Within PW91, the (10-10) surface of Sc2AlN3 (P-3m1) (8.1 Å film) is found to have an electron affinity of 3.17 eV.